DFT results

At the HSE06+D3 level, B1 F7 O1 S1 (R3m, no. 160) shows a formation energy from the elements of -2.14 eV/atom.